Computed values

1. Ti3TaN (Pm-3m, no. 221): DFT-r2SCAN mean atomic volume 14.4 Å³/atom
2. TaNbN2 (Fmmm, no. 69): AM05 mean atomic volume 12.5 Å³/atom